{"compound": "clean (110) facet of W", "system": "bis(tert-butylimido)bis(dimethylamido)molybdenum adsorbed on a full inhibitor layer of trimethoxy(propyl)silane (bound by Si(nPr)(OMe)3 → SiC5H13O2* + CH2O* + ½ H2; 2.0 per nm²), less one molecule per cell,, 1.48 nm² supercell", "method": "transition-state theory on optB88-vdW//r2SCAN+rVV10", "remark": "not checked against measurements; the reference layer relaxed to a lower form; with estimated vibrations", "Arrhenius parameter E_a of molecular desorption at 250 °C [eV]": 1.73, "common logarithm of k_des in s⁻¹ for the molecularly adsorbed species leaving intact at 150 °C": 2.9, "common logarithm of k_des in s⁻¹ for the molecularly adsorbed species leaving intact at 250 °C": 6.9, "common logarithm of k_des in s⁻¹ for the molecularly adsorbed species leaving intact at 350 °C": 9.5}